SrZn5 (P6/mmm): calculated and measured properties

Lattice constant a. Calculations give 5.424 Å with PBEsol and 5.477 Å with r2SCAN. In the lab it is 5.549 Å (D2d).

Lattice constant c. Calculations give 4.18 Å with PBEsol and 4.199 Å with r2SCAN. Experiment gives 4.283 Å (D2d).